Simulation summary

reaction of Ta(CH3)2Cl2F with HF to form Ta(CH3)Cl2F2 and CH4 in the gas phase / ωB97X-D3(BJ) / first reactant's reacting Ta–C bond length: 2.13 Å / MBO(Ta–C) for the reacting bond in the first reactant: 1.10 / Hirshfeld partial charge on the Ta atom of the first reactant: 0.71 e / r(H-F) for the reacting bond of reactant 2: 0.93 Å / Mayer bond order in reactant 2 of the H–F bond involved in the reaction: 0.97
reaction of Ta(CH3)3Cl2 with N2H4 to form Ta(NH2NH)(CH3)2Cl2 and CH4 in the gas phase / ωB97X-D3(BJ) / first reactant's reacting Ta–C bond length: 2.14 Å / MBO(Ta–C) for the reacting bond in the first reactant: 1.10 / Hirshfeld partial charge on the Ta atom of the first reactant: 0.68 e / r(H-N) for the reacting bond of reactant 2: 1.02 Å / Mayer bond order in reactant 2 of the H–N bond involved in the reaction: 0.99
first-order saddle point on the gas-phase protolysis pathway from Ta(CH3)Cl4 + HCl to TaCl5 + CH4, along the singlet reaction coordinate / ωB97X-D3(BJ) / length of the breaking Ta–C bond: 2.27 Å / Mayer bond order of the breaking Ta–C bond: 0.84 / length of the breaking H–Cl bond: 1.41 Å / Mayer bond order of the breaking H–Cl bond: 0.68 / forming Ta–Cl bond length: 2.71 Å / Mayer bond order (MBO) of the Ta–Cl bond being formed: 0.45